With PBEsol+U, we obtain for MoWO6 [No. 99] (remark: doubtful: the cell and its end members may not have kept one structure) a formation energy referenced to the P4/nmm phases of WO3 and MoO3 of 1.374 meV atom⁻¹.